First-principles data

[DFT (LDA)] Mo4 Se5 Te3 (space group Pm, #6), -1.5% (001) biaxial strain: E_strained − E_unstrained = 6.147 meV atom⁻¹, average in-plane stress (σxx + σyy)/2 (tensile > 0) = -3.142 GPa
[MACE-MPA-0 (machine-learned potential)] strontium stannate (space group R-3, #148), -2% strain applied along the [0001] axis: E_strained − E_unstrained = 2.347 meV atom⁻¹, uniaxial stress (tension positive) = -2.458 GPa